Calculated properties

## Si(100)-(2×1) with every dimer capped by one NH2 and one H, the NH2 groups aligned on one side of the row, surface Si atom (bonded to H and 2 Si, and to C of the adsorbate; 1.6 Å below the adsorbate-free surface's top heavy atom) beside reacted C2H4 (inserted into a surface Si-Si bond), surface coverage 0.85 nm⁻²
PBEsol ΔSCF on r2SCAN+rVV10 geometries results
remark: other products may be lower
binding energy Eb of the silicon 2p3/2 level with respect to the vacuum level of the surface without adsorbates (calibrated to one measured line): 103.81 eV
Si 2p3/2 binding energy shift relative to the substrate peak: 0.42 eV